Fe3NiCo2 (Cmmm) (on the lattice of Fe3PtCo2) was studied in DFT-PBEsol, where its magnetic moment equals 1.95 μB per atom. MgZnTe2 (P-4m2) was studied in WC (remark: doubtful: it includes the strain energy of another functional's geometry), where its formation energy equals -0.60 eV per atom. Ce$_{2}$N$_{2}$Te (P$\bar{3}$m1, No. 164) was studied in DFT-PBEsol (remark: without LO-TO splitting), where its highest zone-center phonon equals 446 cm⁻¹. Ba2AuSb (P4/mmm) was studied in PET-OMat-S (machine-learned potential), where its volume equals 36.3 Å³ per atom. MoCo$_{4}$ (I4/m, No. 87) was studied in MACE-MPA-0 (machine-learned potential), where its elastic constant C44 equals 149.5 GPa, its Poisson's ratio (Hill average) equals 0.276, its longitudinal speed of sound in a polycrystal equals 6.312 km/s, its transverse speed of sound in a polycrystal equals 3.513 km/s and its elastic Debye temperature equals 516.3 K. Within DFT-r2SCAN, Ga$_{2}$Al$_{3}$As$_{4}$P (R3m, No. 160) (remark: doubtful) is found to have a lattice thermal conductivity along the c axis at 300 K of 19.47 W/(m K). Within vdW-DF, TaAg$_{2}$In (P2/m, No. 10) is found to have a density of states within about 0.2 eV of the Fermi level of 0.604 states/eV per atom and a mean Fermi velocity of 3.603 10⁵ m/s. Within LDA+SOC, CdIr2Sn2 (P-3m1) (remark: doubtful: it includes the strain energy of another functional's geometry) is found to have a formation energy of -0.12 eV per atom.